formula, system, method, remark, vertical photoionisation energy for electron release from charge state -1 [eV]
m-HfO2, "Ru interstitial (Ru_i), net spin moment: 0 μB for charge 0, 1 μB for charge -1, metastable defect configuration for charge 0", HSE06, a lower electronic state was found; one charge is never the lowest (negative U); such energies were too low in their lab check, 2.84